Task: estimate the RPBE ΔSCF on r²SCAN+rVV10 geometries result for a C atom (bonded to H and 2 C, and to Ru of the surface) of intact adsorbed 2,2,6,6-tetramethyl-3,5-heptanedione (enol) on adsorbate-free Ru (0001) facet (areal coverage of 0.63 per square nanometer) (remark: not checked against measurements).
Answer: core-level C 1s binding-energy shift (relative to C bonded to H and 2 C in gaseous Hthd, after adding the adsorbate-free surface's work function) -0.53 eV